Calculated properties

Q: What does r2SCAN meta-GGA give for a Ga atom (neighbours O at 1.82, 1.85, 1.89 and 1.95 Å; nearest metal Ga at 3.03 Å; 2.82 Å from the defect) at interstitial H (charge 0; as H on metal; nearest metals Zn at 1.7 Å, Ga at 2.2 Å, Zn at 2.8 Å, Ga at 2.8 Å and Ga at 3.0 Å) in amorphous form of InGaZnO₄ (remark: a learned potential made the glass; this method's Ga and In couplings were 30 to 70% too small in two measured radicals; the isotropic part lacks core polarization; this form is never the stable one in HSE06)?
A: The isotropic ⁶⁹Ga hyperfine coupling is -46.4 MHz, the principal ⁶⁹Ga hyperfine value (smallest in size) is -44.1 MHz, the principal ⁶⁹Ga hyperfine value (middle in size) is -47.3 MHz and the principal ⁶⁹Ga hyperfine value (largest in size) is -47.7 MHz.